Simulation summary

Sc4Rh (I4/m) | r2SCAN meta-GGA | resistivity–mean free path product along the worst axis 35.0 ×10⁻¹⁶ Ω m²
Ac4RhPtBr2 (P2/m, no. 10) | r2SCAN+rVV10 | resistivity–mean free path product along the worst axis 198 ×10⁻¹⁶ Ω m²